DFT results

DFT-PBEsol predicts that the (001) surface of FeTh2N4 (I4/mmm) has a surface energy of 1.52 J m-2.